We ran TASK on orthorhombic Sn2GeSi5 in Amm2 and found that its calculated electronic band gap is 0.8 eV.
We ran HSE06+D3(BJ) on hexagonal VW3S2Se6 in P-6m2 (remark: doubtful) and found that its calculated electronic band gap is 0.8 eV.